Simulation summary

Ca$_2$NH (R$\bar{3}$m, No. 166)
functional: DFT-HSE06
theoretical smallest valence-to-conduction band separation at the same k-point: 2.94 eV

InIrRuTi (P4$_2$/mmc, No. 131)
functional: anisotropic Eliashberg theory in r2SCAN
superconducting transition temperature from anisotropic Eliashberg theory with the r2SCAN functional: 0.0 K